Computed values

[r2SCAN meta-GGA] Cs6Hf3AsF15 [P31m]: magnetic moment per atom = 0.00 μB per atom
[r²SCAN+rVV10] KCaI3 [R-3]: magnetic moment per atom = 0.00 μB per atom
[r²SCAN+rVV10] monoclinic Pb₃O₂(OH)₂ [C2/c, #15]: magnetic moment per atom = 0.00 μB per atom
[r2SCAN meta-GGA] FeGeSe2 [Pmn21]: magnetic moment per atom = 0.00 μB per atom
[r²SCAN+rVV10] trigonal magnesium cadmium antimonide MgCd₂Sb₂ [P3̄m1, #164]: magnetic moment per atom = 0.00 μB per atom
[r2SCAN meta-GGA] monoclinic CaBeSiO₄ [Cc, #9]: magnetic moment per atom = 0.00 μB per atom
[r2SCAN meta-GGA] triclinic potassium tungsten selenide KWSe₂ [P1̄, #2]: magnetic moment per atom = 0.00 μB per atom
[HSE06 hybrid DFT] orthorhombic rubidium copper sulfide RbCuS [Cmcm, #63]: magnetic moment per atom = 0.00 μB per atom
[r2SCAN meta-GGA] hexagonal Zr₂BTe [P6₃/mmc, #194]: magnetic moment per atom = 0.00 μB per atom
[r²SCAN+rVV10] hexagonal Ba₆RhBi₂ intermetallic [P6̄2m, #189]: magnetic moment per atom = 0.00 μB per atom
[GGA-PBEsol] orthorhombic Be₇SiN₆ [Pmn2₁, #31]: magnetic moment per atom = 0.00 μB per atom
[r2SCAN meta-GGA] orthorhombic HfOBr₂ [Imm2, #44]: magnetic moment per atom = 0.00 μB per atom
[r2SCAN meta-GGA] hexagonal barium lutetium palladium phosphide BaLuPd₂P₂ [P6₃/mmc, #194]: magnetic moment per atom = 0.00 μB per atom
[r2SCAN meta-GGA] orthorhombic SrInGa intermetallic [Pnma, #62]: magnetic moment per atom = 0.00 μB per atom
[r2SCAN meta-GGA] cubic calcium magnesium rhodium hydride Ca₄MgRh₃H₁₂ [Im3̄m, #229]: magnetic moment per atom = 0.00 μB per atom
[DFT-LDA] NaAlSnS4 [I-4]: magnetic moment per atom = 0.00 μB per atom
[HSE06 hybrid DFT] KAuS [Cmcm]: magnetic moment per atom = 0.00 μB per atom
[HSE06 hybrid DFT] orthorhombic Al(CN₂)F [Pmmm, #47]: magnetic moment per atom = 0.00 μB per atom
[GGA-PBEsol] trigonal calcium tin nitride CaSn₂N₂ [P3̄m1, #164]: magnetic moment per atom = 0.00 μB per atom
[r2SCAN meta-GGA] rhombohedral sodium lithium nitride NaLi₄N [R3̄m, #166]: magnetic moment per atom = 0.00 μB per atom
[r²SCAN+rVV10] trigonal CaGaSiH [P3m1, #156]: magnetic moment per atom = 0.00 μB per atom
[r2SCAN meta-GGA] hexagonal RhBO₃ [P6₃22, #182]: magnetic moment per atom = 0.00 μB per atom
[HSE06 hybrid DFT] orthorhombic lithium zinc gallium oxide LiZn₂GaO₄ [Pmn2₁, #31]: magnetic moment per atom = 0.00 μB per atom
[HSE06 hybrid DFT] BeGeN2 [Pmc21]: magnetic moment per atom = 0.00 μB per atom